Simulation summary

- K2W4O13 [P-3]: r2SCAN+rVV10 E_form -2.4 eV per atom
- InAl2P3 [Cmc2_1, No. 36]: r2SCAN+rVV10 E_form -0.6 eV per atom
- ReB3O8 [Amm2]: r²SCAN E_form -2.2 eV per atom
- GaTi36O18 [P3m1]: r²SCAN E_form -1.9 eV per atom
- La2Os [Pnma, No. 62], without spin polarization: r²SCAN E_form -0.1 eV per atom
- Zr3Pt3In2Sb [Imm2, No. 44]: r²SCAN E_form -1.0 eV per atom
- Ag10Ru(PO4)4F [C2, No. 5]: r²SCAN E_form -1.3 eV per atom
- Nd3SbTe3 [P2_13, No. 198]: PBEsol E_form -1.4 eV per atom
- Tl7RuP8O16F16 [C2/m, No. 12]: r2SCAN+rVV10 E_form -2.2 eV per atom
- K3BaMn2Al2O8 [P-4, No. 81]: r2SCAN+U E_form -2.5 eV per atom
- Mg(OH)F [P-3m1, No. 164]: r2SCAN+rVV10 E_form -2.6 eV per atom
- YRu3O9 [Cmc21]: r2SCAN+rVV10 E_form -1.6 eV per atom
- VNiB [Cmcm, No. 63]: r²SCAN E_form -0.6 eV per atom
- AuVO3 [Pnma, No. 62]: r²SCAN E_form -1.7 eV per atom
- LaSi [Cmcm]: r²SCAN E_form -0.8 eV per atom; vs experiment: LaSi (Pnma): formation enthalpy -130 kJ/mol (298 K)
- Mg3NiNb2O9 [P321]: r²SCAN E_form -2.7 eV per atom
- ReTe3 [Im-3, No. 204]: r2SCAN+rVV10 E_form 0.1 eV per atom
- YAl3C3 [P6_3/mmc, No. 194]: r²SCAN E_form -0.4 eV per atom
- Cs2Sc3MgIr8Al2Ge2 [I4/mmm, No. 139]: r2SCAN+rVV10 E_form -0.7 eV per atom
- SrTiO2F [Pnma, No. 62]: r²SCAN E_form -3.4 eV per atom
- K2Zn13Te14 [P-4m2, No. 115]: r2SCAN+rVV10 E_form -0.6 eV per atom
- CoZn2 [P-3m1, No. 164]: r²SCAN E_form 0.0 eV per atom
- Na2Si2O5 [P2/c, No. 13]: r2SCAN+rVV10 E_form -2.7 eV per atom; vs experiment: Na2Si2O5 (SOL-A): formation enthalpy -590.36 kcal/mol (298 K)
- BiAsO3 [P2_12_12, No. 18]: r²SCAN E_form -1.3 eV per atom
- CoRuAu4Al3 [Cmcm]: r²SCAN E_form -0.4 eV per atom
- ReNiSiP [Pmn2_1, No. 31]: r²SCAN E_form -0.5 eV per atom
- BaNb8O14 [Pbam, No. 55]: HSE06 E_form -2.6 eV per atom
- Li29MgZnO(CN2)15(NH2) [Cm, No. 8]: r2SCAN+rVV10 E_form -0.8 eV per atom
- IrCu3 [I4/mmm, No. 139]: r²SCAN E_form 0.1 eV per atom
- NaY2Al7C7 [P-6m2]: r²SCAN E_form -0.3 eV per atom
- KLaTeO5 [Pnma, No. 62]: r²SCAN E_form -2.1 eV per atom
- Pb2MgNb2O10 [P4_2/mnm, No. 136]: r²SCAN E_form -2.1 eV per atom